{"formula": "CrNiO₂", "sg": "P3m1, No. 156", "xc": "AM05", "net magnetic moment [μB/atom]": 1.11}
{"formula": "Fe₃Co₂Pt", "sg": "P2/m, No. 10", "case": "+1.5% biaxial strain in the (001) plane, other dimensions held", "xc": "GGA-PBE", "net magnetic moment [μB/atom]": 2.00}